First-principles data

r²SCAN+rVV10 predicts that an unsupported c-ZrO2(111) film (P-43m, 3 cation layers) (symmetry-restricted, without adsorbates) (remark: not checked against measurements; keeps its phase only while its symmetry is held) has a surface stress f along the 7.22 Å cell axis (f > 0 for tension) of 5.34 N/m, a transverse surface stress (90° to the 7.22 Å cell axis, tensile > 0) of 5.34 N/m and a magnitude of the surface shear stress along the 7.22 Å cell edge of 0.00 N/m.